Simulation summary

saddle point for O migration into the Si-terminated (011) surface of IrSi, axes b < a < c, 1.3 O atoms/nm², between its most stable site on the surface and that up to 2.15 Å deep
functional: rev-vdW-DF2
vibrational wavenumber of O in the frozen host (lower of two modes normal to the path): 426 cm-1
vibrational wavenumber of O in the frozen host (upper of two modes normal to the path): 704 cm-1

an extra O atom in amorphous W4N, in one cell, at the most stable site, with nearby atoms W 2.05, W 2.06, W 2.10, W 2.16 Å away
functional: r2SCAN
remark: a learned potential made the glass
ν_min of the three O modes (host fixed): 351 cm-1
ν2 of O (fixed host, ν1 ≤ ν2 ≤ ν3): 469 cm-1
frequency of the highest of three localized O vibrations with the host held fixed: 649 cm-1

subsurface interstitial O under the Al/Ni-terminated NiAl(110) surface, 1.4 O atoms/nm², most stable site up to 2.15 Å deep
functional: rev-vdW-DF2
O local vibrational mode (LVM) frequency, lowest of three, host frozen: 327 cm-1
ν_mid(O) (middle of 3 modes, fixed host): 463 cm-1
frequency ν of the stiffest of the three localized O modes with the host held fixed: 537 cm-1